## HfZrO<sub>4</sub> (hafnium zirconate) (space group P4/nbm)
HSE06 results
remark: doubtful: the cell and its end members may not have kept one structure
mixing energy relative to ZrO<sub>2</sub> and HfO<sub>2</sub> in the P4/nbm structure: 0.410 meV per atom